silicon disulfide (SiS2) (P21/c, no. 14) | DD-RSH-CAM | theoretical band gap: 5.13 eV
HgSb2 (P-3m1, no. 164) | r2SCAN meta-GGA | phonon-limited resistivity at 300 K along the best direction in r2SCAN: 28.69 μΩ cm
BeInGaSe4 (I-4, no. 82) | r2SCAN+rVV10 | theoretical least direct gap: 2.03 eV
MnInAlS4 (I-4, no. 82) | r2SCAN+rVV10 with independent particles and HSE06's gap, at 589 nm | birefringence at 589 nm, if that lies below the direct gap: 0.030 | refractive index at 589 nm, if that lies below the direct gap: 2.37
imiterite (Ag2HgS2) (P21/c) | HSE06 hybrid DFT | theoretical band gap: 1.47 eV
Li2NiW2O8 (P-1, no. 2) | r2SCAN+U | shear modulus: 68 GPa | Young's modulus: 172 GPa
KGdCuO3 (C2/m) | Boltzmann equation in the hybrid HSE06 | share of the lattice thermal conductivity that is tunnelling between modes at 300 K by the Boltzmann equation in HSE06: 6.62 % | mean width of the phonons, as a share of their frequency, in HSE06 at 300 K: 2.4 %
CaPd2Au3 (P6/mmm, no. 191) | r2SCAN meta-GGA | net magnetic moment: 0.00 μB per atom
AgIn3Sb2Te2 (P-4m2, no. 115) | HSEsol, of the electrons alone, at long wavelengths | birefringence: 0.064 | refractive index: 3.371
orthorhombic praseodymium gallate | r2SCAN meta-GGA | electronic permittivity by r2SCAN: 4.52
AgGeSiP3 (Cc, no. 9) | r2SCAN+rVV10 | density: 4.19 g/cm³ | energy above competing phases: 33 meV/atom | cohesive energy: 3.86 eV/atom
(011)-oriented Zr2PtSi2 surface (Immm, no. 71) | r2SCAN meta-GGA | surface energy: 1.96 J/m²
CuPt-ordered Ga0.5Al0.5As | HSEsol | theoretical least direct gap: 1.73 eV | theoretical band gap with spin-orbit coupling: 1.62 eV | density: 4.56 g/cm³ | energy above competing phases: 3 meV/atom
Y2W2O7 (I41/a) | r2SCAN+U | bulk modulus: 200 GPa
(321)-oriented Ti2Si surface (I4/mcm, no. 140) | r2SCAN meta-GGA | surface energy: 2.52 J/m²
(110)-oriented NaIn5S8 surface (F-43m, no. 216) | r2SCAN+rVV10 | surface energy: 0.54 J/m²
Sr2Au3In4 (P-62m, no. 189) | r2SCAN meta-GGA | volume: 25.2 Å³ per atom
Au5Si2 (Cmcm, no. 63) | r2SCAN, for the best-conducting or the mean polarisation (remark: above a zero of ε1 at 6.54 eV that is too damped to count) | energy of the lowest plasmon for the best-conducting or the mean polarisation: 12.49 eV
Cu3TaTe3S (R3m) | HSEsol | theoretical least direct gap: 2.48 eV | theoretical band gap with spin-orbit coupling: 1.62 eV | density: 6.63 g/cm³ | energy above competing phases: 15 meV/atom
Na8SnO6 (P63cm, no. 185) | AMSET (on r2SCAN's bands) | mobility of electrons in the photodiode: 41.3 cm²/(V s) | mobility of holes in the photodiode: 0.6 cm²/(V s)
β-platinum dioxide (Pnnm, no. 58) | r2SCANh | formation energy: -0.61 eV per atom [measured: PtO2 (phase not stated): formation enthalpy = -134 kJ/mol (298 K)]
BaSr2OsO6(O2) (P2/m, no. 10) | r2SCAN meta-GGA | lattice thermal conductivity along a at 300 K by the Boltzmann equation in r2SCAN: 2.59 W/(m K) | lattice thermal conductivity along b at 300 K by the Boltzmann equation in r2SCAN: 3.48 W/(m K) | lattice thermal conductivity along c at 300 K by the Boltzmann equation in r2SCAN: 2.36 W/(m K) | free path beyond which half of the heat is carried at 300 K by the Boltzmann equation in r2SCAN: 10.4 nm | mean lattice thermal conductivity with one isotope of each element at 300 K by the Boltzmann equation in r2SCAN: 2.84 W/(m K) | share of the heat-carrying phonons' scattering that is by four-phonon collisions at 300 K by the Boltzmann equation in r2SCAN: 8.0 %
CaZn2BeO4 (I-42m) | r2SCAN meta-GGA | density: 4.72 g/cm³ | energy above competing phases: 89 meV/atom | cohesive energy: 4.78 eV/atom
In3GaP4 (P-43m) | Meep, on r2SCAN with the gap of HSE06 | wire-grid extinction ratio at 193 nm: 23.3 dB | wire-grid transmittance at 193 nm: 37 %
MnC6H2O4N2·2H2O (P-1, no. 2) | r2SCAN meta-GGA | net magnetic moment: 0.00 μB per atom
ZrNi3Ga2 (P63/mmc, no. 194) | r2SCAN, from the Fermi surface | mean plasma frequency: 3.58 eV
SrCu2O2 (I41/amd, no. 141) | r2SCAN meta-GGA (remark: without LO-TO splitting) | highest zone-center phonon frequency: 606 cm⁻¹
Cs2BiHgBr6 (Fm-3m, no. 225) | r2SCAN+rVV10 | spin polarisation of the current, negative for the minority spin: 0.00 % | root-mean-square Fermi velocity: 6.59 10⁵ m/s | lowest plasma frequency of any direction: 2.49 eV | resistivity times mean free path: 53.3 10⁻¹⁶ Ω m² | resistivity times mean free path, along the best axis: 53.3 10⁻¹⁶ Ω m² | resistivity times mean free path, along the worst axis: 53.3 10⁻¹⁶ Ω m²
ordered Mg0.8Cd0.2Se (P3m1, no. 156) | at 0 K, r2SCAN+rVV10 | largest clamped Pockels coefficient r: 1.08 pm/V | clamped n³r in the best direction: 10.6 pm/V | largest clamped n³r over the permittivity along the field: 1.49 pm/V
Cd3ZnS4 (Pmn21) | HSE06 hybrid DFT | theoretical band gap: 2.44 eV
chalcopyrite CuBS2 | strained cells' levels (r2SCAN, without spin-orbit coupling) | holes' deformation potential: 1.0 eV
ScZrRhSi2 (C2/m) | r2SCAN meta-GGA | mean ε2 of the transitions between bands from 800 to 2500 nm: 28.5 | mean absorption of a small sphere in water from 700 to 1350 nm: 5.6 μm² per μm³ | mean absorption of a small sphere in water from 400 to 700 nm: 13.8 μm² per μm³